BiInTeO6 (P-31c, No. 163) by DFT-HSE06 => calculated Eg (direct) 3.68 eV, calculated band gap in the presence of spin-orbit coupling 2.93 eV
Sc2HfCO2 (P63/mmc) by DFT-r2SCAN => enthalpy of formation -2.3 eV/atom
pyrochlore dysprosium titanate by DFT-r2SCAN => density 6.90 g/cm^3, decomposition energy ΔEd (compound minus competing phases) 14 meV/atom; vs lab value: density = 6870 kg/m³
calcium gallium nitride Ca3Ga2N4 (I4_1/acd, No. 142) by r2SCAN, with faces that a learned potential relaxed and DFT didn't => energy of formation of a 5 nm nanocrystal based on surface slabs optimised with an ML potential instead of DFT -0.760 eV/atom
cobalt vanadium nitride Co3VN4 (P-43m, No. 215) by DFT-r2SCAN => net magnetization 0.3 Bohr magnetons per atom
lanthanum nickel oxide La2Ni2O5 (C2/c, No. 15) by r2SCAN+U => enthalpy of formation -2.6 eV/atom
calcium molybdenum rhenium oxide Ca2MoRe2O12 (C2/c, No. 15) by DFT-r2SCAN => G 25 GPa, E-modulus 63 GPa
CuReO4 (copper(I) perrhenate) (I4_1/a, No. 88), (110) surface plane by r2SCAN+U+rVV10 => surface formation energy 0.3 J m⁻²
bazzite (Be3Sc2Si6O18) by DFT-PBEsol => K0 164 GPa
Pb16PdZr3Ti12O48 (Pm, No. 6) by r2SCANh => calculated band gap 2.8 eV
cobalt manganese vanadium nitride CoMnV5N7 (P3m1, No. 156) by DFT-r2SCAN => enthalpy of formation -1.0 eV/atom
lead gadolinium oxide PbGd8O13 (C2/m, No. 12) by DFT-r2SCAN (remark: the magnetic order is undecided) => largest local moment 6.85 μB, Js 0.17 T, energy advantage of parallel spin alignment over the best alternative arrangement -4 meV per magnetic atom
CsKPtTe2S (P21/m) by r2SCAN+rVV10 => net magnetization 0.0 Bohr magnetons per atom
intermetallic TiRh3Al2 (P-3m1, No. 164) by DFT-r2SCAN => K0 214 GPa
Mg3SeS2 (Cmcm, No. 63) by r2SCAN+rVV10 => net magnetization 0.0 Bohr magnetons per atom
Na2LiBa4AgTe4F4 (P-4m2), (001) surface by r2SCAN+rVV10 => E_vac − E_VBM 3.8 eV
intermetallic Ti2TcAl (100) surface (Cmcm, No. 63) by DFT-r2SCAN => work function 3.2 eV
manganese gallium selenide Mn4GaSe8 (F-43m, No. 216) by r2SCAN+rVV10 => average surface energy γ_avg of the Wulff particle 0.37 J m⁻², equilibrium crystal shape (ECS) flatness 1, elongation of the equilibrium morphology 1, formation energy of a 5 nm nanoparticle -0.653 eV/atom
intermetallic La2Ru2Sn (C2/c, No. 15) by DFT-r2SCAN => cell volume per atom 24 Å^3/atom
KBaCrO3I (P4/nmm) by r2SCAN+rVV10 => density 4.98 g/cm^3, decomposition energy ΔEd (compound minus competing phases) 302 meV/atom, cohesive energy Ec 4.56 eV/atom, Fermi-level density of states 0.41 per eV per atom
potassium terbium copper silicide KTb3Cu8Si8 (P4/mmm, No. 123) by DFT-r2SCAN => enthalpy of formation -0.5 eV/atom
intermetallic Pt5Cu (I4/mmm, No. 139) by DFT-PBEsol => calculated band gap 0.0 eV
RbCu9MgMnSb4S13 (C2) by DFT-HSE06 => enthalpy of formation -0.5 eV/atom
Bi2O3 (bismuth oxide) (Fd-3m, No. 227) by DFT-r2SCAN => enthalpy of formation -1.2 eV/atom; vs lab value: Bi2O3 (P21/c): formation enthalpy = -570.7 kJ/mol (298 K)
BaNbCN (P4/nmm, No. 129) by DFT-PBEsol => G 38 GPa, E-modulus 102 GPa
indium aluminum antimonide InAlSb2 (P-4m2, No. 115) by r2SCANh => calculated band gap 1.4 eV
Hf4CN2 (C2/m, No. 12) by DFT-r2SCAN => elongation of the equilibrium morphology 1.01, equilibrium crystal shape (ECS) flatness 1.2, fraction of the Wulff shape covered by the predominant {hkl} family 28 %, average surface energy γ_avg of the Wulff particle 2.14 J m⁻², formation energy of a 5 nm nanoparticle -1.139 eV/atom, Wadell sphericity of the Wulff polyhedron 0.91
BaSrCaH4Cl2 (I4mm, No. 107) by DD-RSH-CAM with spin-orbit coupling => calculated energy by which the lowest direct gap exceeds the band gap with the DD-RSH-CAM functional 0.58 eV
titanium niobium tungsten carbide Ti2NbWC4 (I-4m2, No. 119), (001) surface plane by DFT-r2SCAN => surface formation energy 1.6 J m⁻²
zirconium molybdenum nitride ZrMo3N6 (Pmn2_1, No. 31), (010) surface plane by DFT-r2SCAN => surface formation energy 2.1 J m⁻²
intermetallic LaNiZn (C2/m, No. 12) by DFT-r2SCAN => cell volume per atom 20 Å^3/atom
lithium tin fluoride Li3SnF6 (R-3, No. 148) by r2SCAN+rVV10 => net magnetization 0.0 Bohr magnetons per atom